Simulation summary

a-C₀.₅₂H₀.₃₇Si₀.₁₁ (density 1.723 g/cm³) | r²SCAN+rVV10 (remark: a learned potential made the glass; this method failed its lab check; its conductivities tend to be low) | AF thermal conductivity at 300 K: 0.697 W m-1 K-1 | α(300 K): 0.418 mm²/s